Q: What does HSE06 hybrid DFT give for RhNiZnGa (F-43m) (biaxially strained by +2.4% in the (110) plane)?
A: The DOS within ~0.2 eV of E_F is 0.317 states/eV per atom, the mean Fermi speed is 6.551 10⁵ m/s, the energy difference ΔE with respect to the unstrained lattice is 10.68 meV atom⁻¹ and the average in-plane stress (σ_xx + σ_yy)/2 (tensile > 0) is 5.174 GPa.

Task: estimate the HSE06 hybrid DFT result for GeBiS (C2/m).
Answer: DOS within ~0.2 eV of E_F 0.085 states/eV per atom

In experiments on AuCu3 (Pm-3m), the C11 is 190.7 GPa (fcc, single crystal, ordered), the C12 is 138.3 GPa (fcc, single crystal, ordered) and the C44 is 66.3 GPa (fcc, single crystal, ordered). In experiments on AuCu3 (fcc, Fm-3m), the Young's modulus is 114.74 GPa (polycrystal).
Q: What does DFT (PBEsol) give for L12 AuCu3 (Pm-3m)?
A: The DOS within ~0.2 eV of E_F is 0.289 states/eV per atom, the shear modulus (VRH average) is 54.71 GPa, the modulus of elasticity (Hill average) is 148.1 GPa, the second-order elastic constant C11 is 210.9 GPa, the second-order elastic constant C12 is 146.8 GPa and the second-order elastic constant C44 is 78.24 GPa.

Task: estimate the r2SCAN meta-GGA result for Mo4Ni (Fmmm).
Answer: DOS within ~0.2 eV of E_F 0.683 states/eV per atom

Task: estimate the HSE06 hybrid DFT result for Mn5Ni (P-62m).
Answer: DOS within ~0.2 eV of E_F 0.825 states/eV per atom, second-order elastic constant C11 358.5 GPa, second-order elastic constant C12 358.9 GPa, second-order elastic constant C13 221.9 GPa, second-order elastic constant C33 545.8 GPa and second-order elastic constant C44 101.4 GPa

Task: estimate the WC result for In2Se (Fmm2).
Answer: DOS within ~0.2 eV of E_F 0.335 states/eV per atom and mean Fermi speed 6.922 10⁵ m/s

Task: estimate the DFT (PBEsol) result for LaZnGa (Ima2).
Answer: DOS within ~0.2 eV of E_F 0.477 states/eV per atom, shear modulus (VRH average) 42.42 GPa, modulus of elasticity (Hill average) 103.9 GPa, relative energy vs. the Imm2 polymorph 6.80 meV atom⁻¹, ν (Hill average) 0.225 and polycrystalline longitudinal elastic wave velocity v_l 4.128 km/s

Task: estimate the EV93 result for Fe3Co4Ga2 (P-3m1).
Answer: DOS within ~0.2 eV of E_F 0.398 states/eV per atom, spin polarisation in the vicinity of the Fermi level -17.09 % and largest atomic spin magnetic moment 2.755 μ_B

Q: What does r2SCAN meta-GGA give for Cr4NiGaC2 (P-6m2) (-0.75% axial strain in the [11-20] direction)?
A: The DOS within ~0.2 eV of E_F is 0.957 states/eV per atom, the energy difference ΔE with respect to the unstrained lattice is 0.649 meV atom⁻¹ and the applied uniaxial stress (σ > 0 for tension) is -2.477 GPa.

Q: What does r2SCAN meta-GGA give for MoNi3 (Pmmn) (biaxially strained by +1.6% in the (001) plane)?
A: The DOS within ~0.2 eV of E_F is 0.788 states/eV per atom, the energy difference ΔE with respect to the unstrained lattice is 7.699 meV atom⁻¹ and the average in-plane stress (σ_xx + σ_yy)/2 (tensile > 0) is 6.560 GPa.

Task: estimate the vdW-DF2 result for HfWTi3C5 (R3m) (under 6 GPa pressure).
Answer: DOS within ~0.2 eV of E_F 0.261 states/eV per atom

Task: estimate the HSE06 hybrid DFT result for Hf2ZrS3Te3 (P3m1).
Answer: DOS within ~0.2 eV of E_F 0.168 states/eV per atom

Q: What does PBEsol+SOC give for ordered MnGe0.5Sn0.5 (P4/mmm) (remark: not the ground state)?
A: The DOS within ~0.2 eV of E_F is 0.959 states/eV per atom, the largest atomic spin magnetic moment is 1.751 μ_B and the maximum absolute m_orb over all atomic sites is 0.025 μ_B.

Q: What does DFT (PBEsol) give for IrNi5 (C2/m) (+0.8% axial strain in the [001] direction)?
A: The DOS within ~0.2 eV of E_F is 1.750 states/eV per atom, the spin polarisation in the vicinity of the Fermi level is -32.43 %, the largest atomic spin magnetic moment is 0.580 μ_B, the energy difference ΔE with respect to the unstrained lattice is 0.606 meV atom⁻¹ and the applied uniaxial stress (σ > 0 for tension) is 2.266 GPa.

Q: What does DFT (PBEsol) give for Ta2FeZn (P4/mmm)?
A: The DOS within ~0.2 eV of E_F is 0.801 states/eV per atom, the mean Fermi speed is 3.117 10⁵ m/s, the shear modulus (VRH average) is 83.16 GPa, the modulus of elasticity (Hill average) is 219.1 GPa, the second-order elastic constant C11 is 332.9 GPa and the second-order elastic constant C12 is 140.1 GPa.

Task: estimate the DFT-LDA result for LaRuMnSi2 (I-4m2).
Answer: DOS within ~0.2 eV of E_F 0.836 states/eV per atom, spin polarisation in the vicinity of the Fermi level -37.46 % and largest atomic spin magnetic moment 1.825 μ_B